With DFT-PBEsol, we obtain for L10 NiFe (+3% biaxial strain in the (100) plane) a length of lattice vector c of 3.639 angstrom, a mass density of 8.454 g/cm3, an average nearest-neighbor distance ⟨dNN⟩ of 2.433 angstrom, a minimum distance from Ni to its nearest neighbors of 2.433 angstrom, a maximum distance from Ni to its first-shell neighbors of 2.541 angstrom and a strain along the (100) plane normal of -1.395 %. In the lab, unstrained NiFe (tetrataenite, P4/mmm) shows a density of 8.28 g/cm³. In the lab, unstrained NiFe (tetrataenite, tetraauricupride type, P4/mmm) shows a = 2.533, c = 3.582 Å (primitive tetragonal cell, Z=1).

Calculations on Ba2 C6 Cd1 Ni1 in Fm-3m, no. 225 with DFT-PBEsol yield a spin polarisation of the electronic states near the Fermi level of -32.52 %.